{"compound": "vanadium(II) bromide", "space_group": "P-3m1", "method": "rVV10", "remark": "not the ground state", "largest spin moment on one atom [μB]": 2.686}
{"compound": "KGdTe2", "space_group": "R-3m", "system": "(10-10) surface plane, 7.7 Å thick layer", "method": "HSE06", "largest spin moment on one atom [μB]": 7.084}